Simulation summary

HSE06 hybrid DFT run on Co1 Hf2 V3 (R-3m), uniaxial strain ε = -1% along [11-20] finished: lowest optical-branch frequency at the BZ center (negative for an imaginary mode) = 37.10 cm^-1